Within LAK on r2SCAN geometries, an O atom (bonded to 1 In and 2 Ga; to 3 Ga without the defect; 2.56 Å from the defect) at interstitial H (charge -1; as H on metal; nearest metals Ga at 1.5 Å, Zn at 2.3 Å, Ga at 2.5 Å, Ga at 2.9 Å and Zn at 3.0 Å) in amorphous InGaZnO4 (remark: such values missed their lab check; a learned potential made the glass; the structure isn't a minimum in HSE06; usually not the lowest form at this charge) is found to have a ¹⁷O quadrupolar coupling constant C_Q of 5.16 MHz.